- V2Ni6Cu (P42/mnm): DFT-r2SCAN average interband ε₂ between 800 and 2500 nm 52
- tetragonal ScPt5Sb (P4/mmm, no. 123): DFT-r2SCAN average interband ε₂ between 800 and 2500 nm 34
- HfZrNi6 (P63/mmc): DFT-r2SCAN average interband ε₂ between 800 and 2500 nm 23
- monoclinic MgPd2Ag2 (C2/m, no. 12): DFT-r2SCAN average interband ε₂ between 800 and 2500 nm 14
- tetragonal TiGa2 (I41/amd, no. 141): DFT-r2SCAN average interband ε₂ between 800 and 2500 nm 37
- hexagonal Nb2AuAl3 (P63/mmc, no. 194): DFT-r2SCAN average interband ε₂ between 800 and 2500 nm 37
- Ba2RhSb (Amm2): r2SCAN+rVV10 average interband ε₂ between 800 and 2500 nm 9.5
- hexagonal Y3PdPt2Sn3 (P-62m, no. 189): DFT-r2SCAN average interband ε₂ between 800 and 2500 nm 23